DFT results

- Hf$_{2}$RuZn in P4/mmm, no. 123: DFT-PBEsol lowest Γ-point phonon frequency excluding acoustic modes (imaginary reported as negative) 88.78 1/cm, ρ$_{ph}$(300 K) in the ab plane 26.88 micro-ohm cm, phonon-limited electrical resistivity ρ$_{c}$ at 300 K 22.23 micro-ohm cm, λ$_{ep}$ 0.220, electronic mean free path at T = 300 K 10.04 nm
- MgPb$_{3}$Se$_{3}$Te in R3m, no. 160: GFN1-xTB (tight binding) Voigt–Reuss–Hill shear modulus 19.14 GPa, VRH-averaged elastic modulus E 50.73 GPa, second-order elastic constant C$_{11}$ 105.5 GPa, second-order elastic constant C$_{12}$ 68.40 GPa, second-order elastic constant C$_{13}$ 31.24 GPa, second-order elastic constant C$_{33}$ 41.27 GPa
- AgZn2BO4 in I-42m: AFQMC cohesive energy of the solid 4.519 eV/atom
- Lu$_{4}$TeS$_{5}$ in Pm, no. 6: PET-MAD-S 1.6 (machine-learned potential) Voigt–Reuss–Hill shear modulus 27.54 GPa, VRH-averaged elastic modulus E 70.08 GPa, max. Γ phonon freq. (computed cell) 314.4 1/cm, ΔE$_{mix}$ vs. P21/m Lu$_{2}$Te$_{3}$ and P21/m Lu$_{2}$S$_{3}$ 10.49 meV per atom, Poisson's ratio from the Hill-averaged bulk and shear moduli 0.272, longitudinal sound speed in the polycrystalline material 3.678 km/s
- FeRhNi4 in Amm2: DFT-PBEsol calculated bandgap energy 0.00 eV
- CrWSi$_{4}$ in F222, no. 22: DFT-HSE06 volume 12.5 Å³/atom
- MoPd in Pmma, no. 51: DFT (LDA) density of states N(E) averaged over approximately E$_{F}$ ± 0.2 eV 0.790 states/eV per atom, Fermi velocity averaged over the Fermi surface 3.857 10⁵ m/s
- In$_{4}$Ni$_{4}$Bi$_{3}$Sb in P$\bar{4}$3m, no. 215: DFT (LDA) (remark: doubtful: it includes the strain energy of another functional's geometry) ΔE$_{mix}$ vs. F$\bar{4}$3m InNiSb and F$\bar{4}$3m InNiBi -0.428 meV per atom
- PtCu$_{4}$ in I4/m, no. 87: SCAN+rVV10 (remark: doubtful: it includes the strain energy of another functional's geometry) E$_{form}$ -0.13 eV/atom
- RhCu$_{2}$Al$_{4}$ in Cmmm, no. 65: PET-OMAD-S (machine-learned potential) compression modulus 126 GPa
- HfTiN$_{2}$O in I4mm, no. 107: WC volume 15.6 Å³/atom
- LiCu$_{3}$ in Pm$\bar{3}$m, no. 221, shear strain of +3.6% between the [110] and [001] directions: DFT-PBEsol lowest Γ-point phonon frequency excluding acoustic modes (imaginary reported as negative) 170.2 1/cm
- Ba2ZnCd3O6 in C2: DFT-HSE06 calculated bandgap energy 1.90 eV
- BaHBrCl in Pm, no. 6: r2SCAN+D4 volume 26.8 Å³/atom
- TiV$_{2}$S$_{4}$Se$_{2}$ in P$\bar{3}$m1, no. 164: vdW-DF2 E$_{form}$ -1.04 eV/atom
- GaAl$_{5}$Sb$_{3}$As$_{3}$ in P3m1, no. 156: ωB97X calculated E$_{g}$ (direct) 4.687 eV
- LaGeN$_{2}$F in Cmcm, no. 63: DFT-PBEsol volume 15.3 Å³/atom
- Sc2RuIn in P4/mmm: DFT-r2SCAN density of states N(E) averaged over approximately E$_{F}$ ± 0.2 eV 0.313 states/eV per atom
- Sc$_{2}$CoAg in P4/mmm, no. 123, at a pressure of 6 GPa: DFT-HSE06 net magnetization 0.21 μ_B/atom
- Sc$_{6}$Ga$_{2}$O in Fm$\bar{3}$m, no. 225, lattice parameters set to Sc$_{6}$Al$_{2}$O values: HSEsol density of states N(E) averaged over approximately E$_{F}$ ± 0.2 eV 0.828 states/eV per atom
- CdZnGe$_{2}$Sb$_{4}$ in I$\bar{4}$, no. 82, lattice parameters set to CdZnSn$_{2}$Sb$_{4}$ values: SevenNet-l3i5 (machine-learned potential) lowest Γ-point phonon frequency excluding acoustic modes (imaginary reported as negative) 42.40 1/cm
- Sn$_{3}$Pb$_{3}$S$_{2}$Se$_{4}$ in C2, no. 5, biaxial ε$_{∥}$ = +0.5%, (010) plane: DFT-PBEsol (remark: without LO-TO splitting) highest-frequency Γ mode without LO–TO splitting 194 1/cm
- VSe in P6$_{3}$/mmc, no. 194, ε_[0001] = +2%, uniaxial: BLYP (remark: not the ground state) calculated bandgap energy 0.00 eV
- Hf3TiSe8 in P1: SevenNet-0+D3(BJ) (machine-learned potential) volume 21.6 Å³/atom